Computed values

We ran r²SCAN on HSE06 geometries on an iron interstitial defect (Fe_i) in zinc-blende GaAs (charge +2, spin 2, about C3v symmetry, nucleus: As with 4 Ga at 2.51 to 2.52 Å and 1 Fe at 2.61 Å, 2.61 Å from the atom with the most spin) (remark: rough, as it's sensitive to the k-mesh) and found that its quadrupole coupling eQVzz/h of ⁷⁵As is -6.01 MHz.